Calculated properties

We ran DFT-r2SCAN on orthorhombic Ti₃AsN [Cmcm, #63] and found that its phonon-limited resistivity at 300 K along the most conductive direction (r2SCAN) is 35.55 uOhm cm.